| Crystal | Space group | Method | Density [g/cm³] | Mean distance to the nearest neighbour [Å] | Lattice constant a [Å] | Lattice constant b [Å] | Lattice constant c [Å] | Β of the conventional cell [°] |
|---|---|---|---|---|---|---|---|---|
| As1 Mg2 P3 Pb2 | #5 | HSE06 | 4.858 | 2.571 | 13.37 | 5.984 | 6.031 | 116.7 |
| Fe2 Mn2 Ni3 Pt1 | #12 | PBEsol | 10.59 | 2.534 | 8.821 | 5.072 | 5.068 | 124.9 |